Calculated properties

According to r2SCAN, Cr solute at the Σ9(221)[1$\bar{1}$0] STGB in bcc Mo (energetically preferred interstitial position, 0.89 nm² of boundary area per solute atom) (remark: this method missed its lab check) has a segregation energy from a substitutional site in bulk Mo (negative if bound) of -0.64 eV.